Calculated properties

According to PET-OMat-S (machine-learned potential), Si replacing P (SiP) in Al4PAsSb2 [R3m] (1 out of 4) has a substitution energy E_sub of 1.47 eV.
According to LDA, P replacing C (PC) in B1 HfC (1 out of 16) (remark: doubtful: it includes the strain energy of another functional's geometry) has a substitution energy E_sub of 0.51 eV.
According to SevenNet-0 (machine-learned potential), Bi replacing Pb (BiPb) in Ca3PbF8 [P4/mmm] (1 out of 4) has a substitution energy E_sub of 1.14 eV.
According to r²SCAN, Ni replacing Si (NiSi) in Ta2Si [I4/mcm] (1 out of 8) has a substitution energy E_sub of 0.38 eV.
According to r²SCAN, As replacing Si (AsSi) in ThSiS [I4/mmm] (1 out of 10) has a substitution energy E_sub of -0.99 eV.
At the MACE-MPA-0 (machine-learned potential) level, H replacing O (HO) (4-fold site) in YNbO4 [P2/c] (1 out of 16) shows a substitution energy E_sub of 4.35 eV.
According to SCAN, Zr replacing La (ZrLa) (site 2 of 2) in C-type La2O3 (1 out of 16) (remark: doubtful: it includes the strain energy of another functional's geometry) has a substitution energy E_sub of 1.43 eV.
According to LDA, C substituting for N (site 2 of 2) in β-Si3N4 [P63/m] (1 in 16) (remark: doubtful: it includes the strain energy of another functional's geometry) has a substitution energy E_sub of 4.39 eV.
According to MACE-MPA-0 (machine-learned potential), Zn replacing Al (ZnAl) in Sc2InAl2N5 [R-3m] (1 out of 8) has a substitution energy E_sub of 2.90 eV.
According to GGA-PBE, Sr replacing Ba (SrBa) in BaMn2Sb2 [I4/mmm] (1 out of 5) (remark: doubtful: it includes the strain energy of another functional's geometry) has a substitution energy E_sub of 0.34 eV.
According to LDA, Bi replacing Se (BiSe) in WSSe [P-6m2] (1 out of 8) (remark: doubtful: it includes the strain energy of another functional's geometry) has a substitution energy E_sub of 2.56 eV.
According to PET-OMat-S+D3(BJ) (machine-learned potential), Cd replacing Ag (CdAg) in Na3AgO [R-3m] (1 out of 7) has a substitution energy E_sub of 0.02 eV.
According to PET-OMAD-S (machine-learned potential), Cl replacing Se (ClSe) (site 5 of 5) in Nb4S3Se5 [P3m1] (1 out of 15) (remark: doubtful: it includes the strain energy of another functional's geometry) has a substitution energy E_sub of -0.95 eV.
According to r²SCAN+rVV10, Zn replacing Cu (ZnCu) in CuInS2 [P6_3/mmc] (1 out of 8) (remark: doubtful: it includes the strain energy of another functional's geometry) has a substitution energy E_sub of 0.55 eV.
At the LDA level, Sn substituting for In (next to 1 S and 3 Te) in In2Te2S [Cm] (1 in 12) (remark: doubtful: it includes the strain energy of another functional's geometry) shows a substitution energy E_sub of 0.99 eV.
According to r²SCAN, Ge replacing P (GeP) in Na4HgP2 [R-3m] (1 out of 8) has a substitution energy E_sub of 1.74 eV.
According to PET-OMat-S+D3(BJ) (machine-learned potential), Au substituting for Mn in Rb2MnS2 [Ibam] (1 in 6) (remark: not the ground state) has a substitution energy E_sub of 0.89 eV.
According to GGA-PBE, Sc replacing Al (ScAl) (site 3 of 4) in GaAl2N3 [P3m1] (1 out of 16) (remark: doubtful: it includes the strain energy of another functional's geometry) has a substitution energy E_sub of 0.03 eV.
At the GGA-PBE level, Mo replacing Hf (MoHf) (next to 3 C and 3 N) in Hf2CN [R-3m] (-0.5% equibiaxial strain in (0001) ∥ cubic {111}, replacing 1 in every 16) (remark: doubtful: it includes the strain energy of another functional's geometry) shows a substitution energy E_sub of 2.55 eV.
At the MACE-MPA-0 (machine-learned potential) level, Ga replacing Zn (GaZn) (next to 6 Ge, 4 Ti and 2 Zn) in Zn3Ti2Ge3 [C2/m] (1 out of 9) shows a substitution energy E_sub of -0.28 eV.
At the LDA level, Ga substituting for Sn in alpha-SnO [P4/nmm] (1 in 16) (remark: doubtful: it includes the strain energy of another functional's geometry) shows a substitution energy E_sub of 0.26 eV.
According to PBE+D3(BJ), Hg substituting for Al (6-fold site) in InGaAl2O6 [Cm] (1 in 6) (remark: doubtful: it includes the strain energy of another functional's geometry) has a substitution energy E_sub of 7.56 eV.
According to SevenNet-l3i5 (machine-learned potential), In replacing Cu (InCu) in CuCr2Se4 [I4_1/amd] (1 out of 4) has a substitution energy E_sub of -0.47 eV.
At the GGA-PBE level, Ge replacing Si (GeSi) in B27 TiSi (1 out of 16) shows a substitution energy E_sub of 0.43 eV.